| formula | system | theory | result |
|---|---|---|---|
| baddeleyite-type hafnium(IV) oxide | interstitial O paired with Si replacing Hf, C1-symmetric defect at the 3-fold O site, q = -2 | HSE06 at r2SCAN's lattice | ⟨d(Si–O)⟩ over 4 O neighbors of the defect Si 1.657 Å; ⟨d(O–Hf)⟩ over 2 Hf neighbors of the defect O 2.050 Å |
| B4 zinc monoxide | Si replacing Zn, trigonal C_3v center, charge q = +2 | HSE06 at r2SCAN's lattice | ⟨d(Si–O)⟩ over 4 O neighbors of the defect Si 1.659 Å |